Simulation summary

Crystal, System, Method, Remark, Result
substitutional P on Al sites at the Σ3 (111)[1-10] STGB in CsCl-structured RuAl, 1.62 solute atoms per nm², PBEsol + Landauer transport, the same calculation in r2SCAN missed its lab check on pure metals' clean boundaries; may not be converged, additional specific resistance due to the solute -0.15 fΩ m²; areal resistance 1.35 fΩ m²; average reflection probability R 65.1 %; Landauer G/A 0.4832 ×10¹⁵ S/m²
Cu at the Σ5 (210)[001] symmetric tilt grain boundary in fcc Rh, "substituting for Rh, 3.1 solute atoms per nm²", PBEsol + Landauer transport, the same calculation in r2SCAN missed its lab check on pure metals' clean boundaries; may not be converged, additional specific resistance due to the solute 0.132 fΩ m²; areal resistance 0.450 fΩ m²; average reflection probability R 51.3 %; Landauer G/A 1.141 ×10¹⁵ S/m²
W at the bcc Mo Σ5(001) twist boundary, "substituting for Mo, 1.01 solute atoms per nm²", LAK + Landauer transport, the same calculation in r2SCAN missed its lab check on pure metals' clean boundaries; the solute hardly binds there; the solute's site lies off the boundary plane; may not be converged, additional specific resistance due to the solute 0.010 fΩ m²; areal resistance 1.20 fΩ m²; average reflection probability R 58.8 %; Landauer G/A 0.4922 ×10¹⁵ S/m²
W solute at the Σ9 (221)[1-10] STGB in fcc Cu, "substituting for Cu, 5.21 solute atoms per nm²", PBEsol + Landauer transport, the same calculation in r2SCAN missed its lab check on pure metals' clean boundaries; may not be converged, additional specific resistance due to the solute 0.879 fΩ m²; areal resistance 1.13 fΩ m²; average reflection probability R 56.2 %; Landauer G/A 0.4995 ×10¹⁵ S/m²
hcp Ru Σ7 (21-30)[0001] symmetric tilt GB with H at the boundary, "interstitial, 1.64 solute atoms per nm²", r2SCAN + Landauer transport, this method missed its lab check on pure metals' clean boundaries, additional specific resistance due to the solute -0.002 fΩ m²; areal resistance 0.575 fΩ m²; average reflection probability R 45.7 %; Landauer G/A 0.7958 ×10¹⁵ S/m²
O at the asymmetric 52.2° grain boundary (3 -4 0)/(2 -11 10) (Σ75) in fcc Ir, "lowest arrangement found, 5.41 solute atoms per nm²", PBEsol + Landauer transport, the same calculation in r2SCAN missed its lab check on pure metals' clean boundaries; the solute changed the boundary's structure; a lower structure may exist, additional specific resistance due to the solute 0.113 fΩ m²; areal resistance 0.686 fΩ m²; 1 − T̄ for electrons incident from the (3 -4 0) grain (T̄ = mean transmission probability) 58.7 %; 1 − T̄ for electrons incident from the (2 -11 10) grain (T̄ = mean transmission probability) 58.1 %; Landauer G/A 0.8511 ×10¹⁵ S/m²
Ti substituting for Si at the Σ11 (113)[1-10] symmetric tilt grain boundary in fluorite CoSi2, 1.07 solute atoms per nm², r2SCAN + Landauer transport, this method missed its lab check on pure metals' clean boundaries; may not be converged, additional specific resistance due to the solute 0.28 fΩ m²; areal resistance 2.27 fΩ m²; average reflection probability R 64.5 %; Landauer G/A 0.2847 ×10¹⁵ S/m²
interstitial oxygen impurity at the (110) twin plane of NiSi (MnP prototype), 1.47 solute atoms per nm², LAK + Landauer transport, the same calculation in r2SCAN missed its lab check on pure metals' clean boundaries; may not be converged, additional specific resistance due to the solute 0.55 fΩ m²; areal resistance 1.73 fΩ m²; average reflection probability R 51.0 %; Landauer G/A 0.2939 ×10¹⁵ S/m²
Cl substituting for Al at the Σ3 (112)[1-10] symmetric tilt grain boundary in CsCl-type NiAl, 4.98 solute atoms per nm², LAK + Landauer transport, the same calculation in r2SCAN missed its lab check on pure metals' clean boundaries; the solute changed the boundary's structure; may not be converged, additional specific resistance due to the solute 0.931 fΩ m²; areal resistance 1.24 fΩ m²; average reflection probability R 56.4 %; Landauer G/A 0.4556 ×10¹⁵ S/m²
"asymmetric Σ75 boundary between bcc W grains with (3 -4 0) and (2 -11 10) boundary planes, misorientation 52.2°, with an interstitial O atom", "site ranked 2 of 117 from the most stable by a learned potential, 0.66 solute atoms per nm²", LAK + Landauer transport, the same calculation in r2SCAN missed its lab check on pure metals' clean boundaries, additional specific resistance due to the solute -0.046 fΩ m²; areal resistance 1.96 fΩ m²; 1 − T̄ for electrons incident from the (3 -4 0) grain (T̄ = mean transmission probability) 58.2 %; 1 − T̄ for electrons incident from the (2 -11 10) grain (T̄ = mean transmission probability) 58.0 %; Landauer G/A 0.2967 ×10¹⁵ S/m²